In₄Se₃S, two-dimensional (2D) nanosheet; LAK; hole effective mass mh* harmonically averaged over directions: 3.717 m_0
GaIn₃Te₄ [P3m1, no. 156], under biaxial strain of -3% in the (0001) plane, other dimensions fixed; r2SCAN+D3(BJ); hole effective mass mh* harmonically averaged over directions: 0.235 m_0; energy relative to the unstrained structure: 16.64 meV per atom; mean in-plane normal stress in the tension-positive convention: -2.701 GPa
Al₂LaYO₆ [P2₁/c, no. 14]; r2SCAN; hole effective mass mh* harmonically averaged over directions: 1.585 m_0
TiHfO₄ [P2₁/c, no. 14], shear strain of +6.75% between the [001] and [010] directions; PBE; hole effective mass mh* harmonically averaged over directions: 3.074 m_0; energy relative to the unstrained structure: 28.68 meV per atom; shear component of the stress tensor: 11.55 GPa
Ge2HfTiO6 [I4mm]; mBJ; hole effective mass mh* harmonically averaged over directions: 0.738 m_0
ZnMgO₂ [P3m1, no. 156], -3% equibiaxial strain in (0001); mBJ; hole effective mass mh* harmonically averaged over directions: 1.488 m_0
MoWS₂Se₂ [Pm, no. 6], under biaxial strain of -4.5% in the (001) plane, other dimensions fixed; PBE+D3(BJ); hole effective mass mh* harmonically averaged over directions: 0.979 m_0; energy relative to the unstrained structure: 69.34 meV per atom; mean in-plane normal stress in the tension-positive convention: -14.59 GPa
Ga₃Sc₃YN₇ [R3m, no. 160], in the YSc₃In₃N₇ lattice; PBEsol; hole effective mass mh* harmonically averaged over directions: 0.579 m_0